Calculated properties

At the DD-RSH-CAM level, MgZnTe2 (Pmn21) (+1% uniaxial strain along [100]) shows a calculated bandgap energy of 2.84 eV.

According to MACE-MPA-0 (machine-learned potential), Cd4MgSe5 (I-4) has a Voigt–Reuss–Hill shear modulus of 13.49 GPa, a VRH Young's modulus of 36.34 GPa, a single-crystal elastic constant C11 of 54.10 GPa, a single-crystal elastic constant C12 of 30.12 GPa, a single-crystal elastic constant C13 of 34.72 GPa and a single-crystal elastic constant C33 of 49.69 GPa.